Calculated properties

formula; space group; case; theory; remark; result
Ir2Rh3Pt2; P-1; -; HISS; -; mean atomic volume 14 Å^3/atom
MgAg5Zn2; I4/mcm; neutral zinc-on-magnesium antisite defect, cell size N_atoms = 32; PBEsol; -; D(E) averaged from about 0.4 eV below to about 0.4 eV above EF 0.262 states/eV per atom
Cr5Mn; C2/m; -; LDA; doubtful: it includes the strain energy of another functional's geometry; formation energy from the elements 0.0 eV atom⁻¹
Ta6W5Ru; Immm; (001) surface, 20.3 Å film; PBEsol; -; surface energy 3.3 J m-2